## monoclinic PbSn$_3$Ca$_2$Sr$_2$Te$_8$ in C2/m, monoclinic
PET-OMAD-S (machine-learned potential) results
enthalpy of mixing ΔH$_{mix}$ from the P2/m end members SrCaSn$_2$Te$_4$ and SrCaPb$_2$Te$_4$: -1.258 meV/atom